DFT results

Within r2SCAN meta-GGA, Al$_{2}$LuLaO$_{6}$ (I$\bar{4}$2m) is found to have an electron band mass of 0.70 m_e.
Within PBE+D3, PbCs$_{2}$Cl$_{6}$ (I4/mmm) is found to have an electron band mass of 0.48 m_e.
CsSnI2Cl (P4/mmm) was studied in revTPSS, where its electron band mass equals 0.09 m_e.
ordered Mg$_{0.5}$Zn$_{0.5}$Cl$_{2}$ (P2/m) was studied in PBE+D3, where its electron band mass equals 0.47 m_e.
Within WC, Al$_{3}$YLa$_{2}$O$_{9}$ (P$\bar{3}$m1) is found to have an electron band mass of 0.51 m_e.
ordered ZrSn$_{0.5}$Ge$_{0.5}$SiN$_{4}$ (Pm) was studied in mBJ, where its electron band mass equals 0.93 m_e.
Pb3Sn2Se3S2 (Cm) was studied in r2SCAN meta-GGA, where its electron band mass equals 0.14 m_e.
Within DFT-LDA, BiSc$_{2}$SbSe$_{4}$Te$_{2}$ (Cm) (remark: doubtful) is found to have an electron band mass of 0.86 m_e.